Calculated properties

We ran HISS on TaWSi₄ [C2/m] and found that its density of states within about 0.4 eV of the Fermi level is 0.193 states/eV per atom.

We ran r2SCAN+rVV10 on the point defect Cd_In in HfZrInAl [P4mm] (1 in 8) and found that its density of states within about 0.4 eV of the Fermi level is 0.622 states/eV per atom.

We ran HSE on the point defect Nb_Hf in HfZr₃WC₅ [R3m] (1 in 4) (remark: doubtful: the cells may differ in a second way, such as a distortion that only some of them made, so their differences needn't come from the stated change) and found that its density of states within about 0.4 eV of the Fermi level is 0.142 states/eV per atom.

We ran LDA (VWN) on the point defect Ag_Ir (6-fold site) in Sc₄Ir₇Ge₆ [Im3̄m] (7.14% Ag) and found that its density of states within about 0.4 eV of the Fermi level is 0.414 states/eV per atom.

When Fr₂KCdF₆ [I4/m] is calculated with r²SCAN, the density of states within about 0.4 eV of the Fermi level is 0.569 states/eV per atom.

We ran GGA-PBEsol on the point defect Ir_Ga× in IrCoGa₂ [Fm3̄m] (32-atom cell) and found that its density of states within about 0.4 eV of the Fermi level is 0.586 states/eV per atom, its spin polarisation near the Fermi level is 7.92 % and its largest spin moment on one atom is 0.580 μB.

When Ti₄N₂PSb [P6̄m2] is calculated with GGA-PBEsol, the density of states within about 0.4 eV of the Fermi level is 0.552 states/eV per atom.

When the point defect Sr_Ba in Ba₂Zn₂SiSn [P6̄m2] (1 in 8) is calculated with HSE, the density of states within about 0.4 eV of the Fermi level is 0.251 states/eV per atom.

We ran rVV10 on Pt₅Se₈Te₂ [P1̄] and found that its density of states within about 0.4 eV of the Fermi level is 0.341 states/eV per atom.

When Mg5PdZn2 [Fmmm] is calculated with SOGGA, the density of states within about 0.4 eV of the Fermi level is 0.313 states/eV per atom.

We ran HSE12 on the point defect C_N (site 1 of 3) in Al₅BN₃As₃ [P3m1] (1 in 12) and found that its density of states within about 0.4 eV of the Fermi level is 0.051 states/eV per atom.

We ran r²SCAN on a neutral O vacancy (site 4 of 5) in Sc3IrO7 [C2221] (44-atom cell) (remark: not the ground state; doubtful: the average over energy may be far from the value at the Fermi level itself, and can even change the other way) and found that its density of states within about 0.4 eV of the Fermi level is 0.155 states/eV per atom and its spin polarisation near the Fermi level is -78.99 %.